We ran scalar-relativistic MP2 on a two-atom system of uncharged Na and Tl in free space (lowest-lying state found, measured from the free-atom dissociation limit) (remark: not checked against measurements; lacks spin-orbit coupling, which matters here) and found that its interaction energy (1.5 Å apart) is 15.34 eV, its interaction energy (1.6 Å apart) is 10.63 eV, its interaction energy (1.8 Å apart) is 5.257 eV, its interaction energy (2 Å apart) is 2.483 eV, its interaction energy (2.2 Å apart) is 1.030 eV and its interaction energy (2.4 Å apart) is 0.262 eV.
When an isolated pair of neutral Co atoms (lowest electronic state found, relative to the separate atoms) is calculated with scalar-relativistic r2SCAN (remark: not checked against measurements; r2SCAN's free Co atom has a configuration that isn't the lowest in CCSD(T)), the interaction energy (0.8 Å apart) is 184.9 eV, the interaction energy (0.9 Å apart) is 108.0 eV, the interaction energy (1 Å apart) is 63.42 eV, the interaction energy (1.1 Å apart) is 36.62 eV, the interaction energy (1.2 Å apart) is 21.01 eV and the interaction energy (1.3 Å apart) is 11.67 eV.
We ran scalar-relativistic Hartree-Fock on a two-atom system of uncharged F and Cd in free space (lowest-lying state found, measured from the free-atom dissociation limit) (remark: not checked against measurements) and found that its interaction energy (0.5 Å apart) is 867.5 eV, its interaction energy (0.6 Å apart) is 481.8 eV, its interaction energy (0.7 Å apart) is 282.8 eV, its interaction energy (0.8 Å apart) is 172.6 eV, its interaction energy (0.9 Å apart) is 108.2 eV and its interaction energy (1 Å apart) is 69.13 eV.
We ran scalar-relativistic PBE0 on a two-atom system of uncharged Na and Pb in free space (lowest-lying state found, measured from the free-atom dissociation limit) (remark: not checked against measurements; lacks spin-orbit coupling, which matters here) and found that its interaction energy (0.9 Å apart) is 186.4 eV, its interaction energy (1 Å apart) is 120.5 eV, its interaction energy (1.1 Å apart) is 77.73 eV, its interaction energy (1.2 Å apart) is 50.76 eV, its interaction energy (1.3 Å apart) is 33.70 eV and its interaction energy (1.4 Å apart) is 22.75 eV.
When a two-atom system of uncharged Sn and Os in free space (lowest-lying state found, measured from the free-atom dissociation limit) is calculated with scalar-relativistic ωB97M-V (remark: not checked against measurements), the interaction energy (0.4 Å apart) is 8318.2 eV, the interaction energy (0.45 Å apart) is 5762.6 eV, the interaction energy (0.5 Å apart) is 4122.3 eV, the interaction energy (0.6 Å apart) is 2261.0 eV, the interaction energy (0.7 Å apart) is 1295.1 eV and the interaction energy (0.8 Å apart) is 761.2 eV.
We ran scalar-relativistic CCSD(T) on a two-atom system of uncharged C and Cl in free space (lowest-lying state found, measured from the free-atom dissociation limit) (remark: not checked against measurements) and found that its interaction energy (0.35 Å apart) is 734.7 eV, its interaction energy (0.4 Å apart) is 523.9 eV, its interaction energy (0.45 Å apart) is 385.6 eV, its interaction energy (0.5 Å apart) is 292.5 eV, its interaction energy (0.6 Å apart) is 181.2 eV and its interaction energy (0.7 Å apart) is 115.0 eV.
We ran scalar-relativistic r2SCAN on a two-atom system of uncharged He and Nb in free space (lowest-lying state found, measured from the free-atom dissociation limit) (remark: not checked against measurements) and found that its interaction energy (1.3 Å apart) is 4.986 eV, its interaction energy (1.4 Å apart) is 3.007 eV, its interaction energy (1.5 Å apart) is 1.769 eV, its interaction energy (1.6 Å apart) is 1.013 eV, its interaction energy (1.8 Å apart) is 0.312 eV and its interaction energy (2 Å apart) is 0.104 eV.
When a two-atom system of uncharged Kr and Ir in free space (lowest-lying state found, measured from the free-atom dissociation limit) is calculated with scalar-relativistic MP2 (remark: not checked against measurements; lacks spin-orbit coupling, which matters here; less sure, as one determinant describes the pair poorly), the interaction energy (2.8 Å apart) is 0.059 eV.
We ran scalar-relativistic LDA on an isolated pair of neutral Na and Sr atoms (lowest electronic state found, relative to the separate atoms) (remark: not checked against measurements) and found that its interaction energy (0.5 Å apart) is 874.8 eV, its interaction energy (0.6 Å apart) is 506.2 eV, its interaction energy (0.7 Å apart) is 296.6 eV, its interaction energy (0.8 Å apart) is 183.0 eV, its interaction energy (0.9 Å apart) is 119.3 eV and its interaction energy (1 Å apart) is 81.56 eV.
When an isolated pair of neutral Be and Si atoms (lowest electronic state found, relative to the separate atoms) is calculated with scalar-relativistic Hartree-Fock (remark: not checked against measurements), the interaction energy (1.2 Å apart) is 12.34 eV, the interaction energy (1.3 Å apart) is 8.508 eV, the interaction energy (1.4 Å apart) is 5.735 eV, the interaction energy (1.5 Å apart) is 3.396 eV, the interaction energy (1.6 Å apart) is 1.765 eV and the interaction energy (1.8 Å apart) is -0.042 eV.
When an isolated pair of neutral Li and Br atoms (lowest electronic state found, relative to the separate atoms) is calculated with scalar-relativistic MP2 (remark: not checked against measurements), the interaction energy (0.1 Å apart) is 7369.6 eV, the interaction energy (0.2 Å apart) is 2117.2 eV, the interaction energy (0.25 Å apart) is 1323.7 eV, the interaction energy (0.3 Å apart) is 892.8 eV, the interaction energy (0.35 Å apart) is 637.5 eV and the interaction energy (0.4 Å apart) is 470.3 eV.
When a two-atom system of uncharged Ag and Hf in free space (lowest-lying state found, measured from the free-atom dissociation limit) is calculated with scalar-relativistic LDA (remark: not checked against measurements; lacks spin-orbit coupling, which matters here), the interaction energy (1.1 Å apart) is 145.7 eV, the interaction energy (1.2 Å apart) is 91.73 eV, the interaction energy (1.3 Å apart) is 57.88 eV, the interaction energy (1.4 Å apart) is 36.35 eV, the interaction energy (1.5 Å apart) is 22.64 eV and the interaction energy (1.6 Å apart) is 13.87 eV.
When a two-atom system of uncharged Na and Os in free space (lowest-lying state found, measured from the free-atom dissociation limit) is calculated with scalar-relativistic MP2 (remark: not checked against measurements), the interaction energy (0.45 Å apart) is 1687.7 eV, the interaction energy (0.5 Å apart) is 1226.2 eV, the interaction energy (0.6 Å apart) is 668.2 eV, the interaction energy (0.7 Å apart) is 387.4 eV and the interaction energy (0.8 Å apart) is 239.5 eV.
We ran scalar-relativistic PBE0 on an isolated pair of neutral Cr and Ni atoms (lowest electronic state found, relative to the separate atoms) (remark: not checked against measurements) and found that its interaction energy (1.2 Å apart) is 23.06 eV, its interaction energy (1.3 Å apart) is 13.76 eV, its interaction energy (1.4 Å apart) is 8.076 eV, its interaction energy (1.5 Å apart) is 4.660 eV, its interaction energy (1.6 Å apart) is 2.596 eV and its interaction energy (1.8 Å apart) is 0.473 eV.
We ran scalar-relativistic ωB97M-V on a two-atom system of uncharged Cs and Pt in free space (lowest-lying state found, measured from the free-atom dissociation limit) (remark: not checked against measurements) and found that its interaction energy (0.4 Å apart) is 8996.6 eV, its interaction energy (0.45 Å apart) is 6283.2 eV, its interaction energy (0.5 Å apart) is 4544.9 eV, its interaction energy (0.6 Å apart) is 2536.3 eV, its interaction energy (0.7 Å apart) is 1466.0 eV and its interaction energy (0.8 Å apart) is 882.2 eV.
We ran scalar-relativistic r2SCAN on an isolated pair of neutral F and Sc atoms (lowest electronic state found, relative to the separate atoms) (remark: not checked against measurements) and found that its interaction energy (1.5 Å apart) is -4.383 eV.
We ran scalar-relativistic ωB97M-V on a two-atom system of uncharged C and Ir in free space (lowest-lying state found, measured from the free-atom dissociation limit) (remark: not checked against measurements) and found that its interaction energy (0.5 Å apart) is 705.7 eV, its interaction energy (0.6 Å apart) is 392.3 eV and its interaction energy (0.7 Å apart) is 220.8 eV.
When an isolated pair of neutral K and Cu atoms (lowest electronic state found, relative to the separate atoms) is calculated with scalar-relativistic r2SCAN (remark: not checked against measurements), the interaction energy (1.8 Å apart) is 1.195 eV, the interaction energy (2 Å apart) is -0.236 eV and the interaction energy (2.2 Å apart) is -1.007 eV.
When a two-atom system of uncharged Br and Cs in free space (lowest-lying state found, measured from the free-atom dissociation limit) is calculated with scalar-relativistic MP2 (remark: not checked against measurements), the interaction energy (0.7 Å apart) is 957.2 eV, the interaction energy (0.8 Å apart) is 583.0 eV, the interaction energy (0.9 Å apart) is 370.2 eV, the interaction energy (1 Å apart) is 245.9 eV, the interaction energy (1.1 Å apart) is 168.6 eV and the interaction energy (1.2 Å apart) is 117.4 eV.
When a two-atom system of uncharged Tc and Hg in free space (lowest-lying state found, measured from the free-atom dissociation limit) is calculated with scalar-relativistic Hartree-Fock (remark: not checked against measurements), the interaction energy (1.5 Å apart) is 39.46 eV, the interaction energy (1.6 Å apart) is 28.01 eV, the interaction energy (1.8 Å apart) is 13.61 eV, the interaction energy (2 Å apart) is 6.693 eV, the interaction energy (2.2 Å apart) is 3.402 eV and the interaction energy (2.4 Å apart) is 1.868 eV.
We ran scalar-relativistic r2SCAN on a two-atom system of uncharged S and Ag in free space (lowest-lying state found, measured from the free-atom dissociation limit) (remark: not checked against measurements) and found that its interaction energy (1.2 Å apart) is 41.55 eV, its interaction energy (1.3 Å apart) is 26.07 eV, its interaction energy (1.4 Å apart) is 15.96 eV, its interaction energy (1.5 Å apart) is 9.251 eV, its interaction energy (1.6 Å apart) is 4.801 eV and its interaction energy (1.8 Å apart) is -0.005 eV.
We ran scalar-relativistic r2SCAN on a two-atom system of uncharged Li and K in free space (lowest-lying state found, measured from the free-atom dissociation limit) (remark: not checked against measurements) and found that its interaction energy (0.6 Å apart) is 117.2 eV, its interaction energy (0.7 Å apart) is 79.30 eV, its interaction energy (0.8 Å apart) is 55.19 eV, its interaction energy (0.9 Å apart) is 38.46 eV, its interaction energy (1 Å apart) is 26.57 eV and its interaction energy (1.1 Å apart) is 18.28 eV.
When a two-atom system of uncharged Sc and Au in free space (lowest-lying state found, measured from the free-atom dissociation limit) is calculated with scalar-relativistic PBE0 (remark: not checked against measurements), the interaction energy (0.3 Å apart) is 9370.0 eV, the interaction energy (0.35 Å apart) is 6282.9 eV, the interaction energy (0.4 Å apart) is 4317.6 eV, the interaction energy (0.45 Å apart) is 3043.4 eV, the interaction energy (0.5 Å apart) is 2204.4 eV and the interaction energy (0.6 Å apart) is 1232.5 eV.
We ran scalar-relativistic r2SCAN on an isolated pair of neutral Mn and Kr atoms (lowest electronic state found, relative to the separate atoms) (remark: not checked against measurements) and found that its interaction energy (3.25 Å apart) is 0.128 eV, its interaction energy (3.5 Å apart) is 0.067 eV and its interaction energy (3.75 Å apart) is 0.030 eV.
When a two-atom system of uncharged V and Fe in free space (lowest-lying state found, measured from the free-atom dissociation limit) is calculated with scalar-relativistic Hartree-Fock (remark: not checked against measurements), the interaction energy (0.2 Å apart) is 11061.6 eV, the interaction energy (0.25 Å apart) is 6743.3 eV, the interaction energy (0.3 Å apart) is 4311.7 eV, the interaction energy (0.35 Å apart) is 2900.0 eV, the interaction energy (0.4 Å apart) is 2046.9 eV and the interaction energy (0.45 Å apart) is 1494.0 eV.
When an isolated pair of neutral Br and Ag atoms (lowest electronic state found, relative to the separate atoms) is calculated with scalar-relativistic PBE0 (remark: not checked against measurements), the interaction energy (1.3 Å apart) is 44.73 eV, the interaction energy (1.4 Å apart) is 27.98 eV, the interaction energy (1.5 Å apart) is 17.06 eV, the interaction energy (1.6 Å apart) is 9.857 eV, the interaction energy (1.8 Å apart) is 1.966 eV and the interaction energy (2 Å apart) is -1.364 eV.
When a two-atom system of uncharged Al and Sr in free space (lowest-lying state found, measured from the free-atom dissociation limit) is calculated with scalar-relativistic LDA (remark: not checked against measurements), the interaction energy (0.5 Å apart) is 1021.1 eV, the interaction energy (0.6 Å apart) is 577.7 eV, the interaction energy (0.7 Å apart) is 345.6 eV, the interaction energy (0.8 Å apart) is 222.8 eV, the interaction energy (0.9 Å apart) is 151.7 eV and the interaction energy (1 Å apart) is 105.9 eV.
When an isolated pair of neutral Sn and Ir atoms (lowest electronic state found, relative to the separate atoms) is calculated with scalar-relativistic r2SCAN (remark: not checked against measurements; lacks spin-orbit coupling, which matters here), the interaction energy (1.1 Å apart) is 193.8 eV, the interaction energy (1.2 Å apart) is 124.7 eV, the interaction energy (1.3 Å apart) is 80.29 eV, the interaction energy (1.4 Å apart) is 50.70 eV, the interaction energy (1.5 Å apart) is 31.32 eV and the interaction energy (1.6 Å apart) is 18.68 eV.
We ran scalar-relativistic r2SCAN on an isolated pair of neutral Mg and W atoms (lowest electronic state found, relative to the separate atoms) (remark: not checked against measurements; lacks spin-orbit coupling, which matters here) and found that its interaction energy (2.6 Å apart) is -0.714 eV.
When a two-atom system of uncharged Y and Ta in free space (lowest-lying state found, measured from the free-atom dissociation limit) is calculated with scalar-relativistic LDA (remark: not checked against measurements; lacks spin-orbit coupling, which matters here), the interaction energy (1.8 Å apart) is 1.116 eV, the interaction energy (2 Å apart) is -2.228 eV and the interaction energy (2.2 Å apart) is -3.269 eV.
When a two-atom system of uncharged K and La in free space (lowest-lying state found, measured from the free-atom dissociation limit) is calculated with scalar-relativistic CCSD(T) (remark: not checked against measurements), the interaction energy (2.8 Å apart) is 0.262 eV and the interaction energy (3 Å apart) is -0.038 eV.
When a two-atom system of uncharged Rb and Ta in free space (lowest-lying state found, measured from the free-atom dissociation limit) is calculated with scalar-relativistic CCSD(T) (remark: not checked against measurements; lacks spin-orbit coupling, which matters here; less sure, as one determinant describes the pair poorly), the interaction energy (2 Å apart) is 4.398 eV and the interaction energy (2.2 Å apart) is 2.132 eV.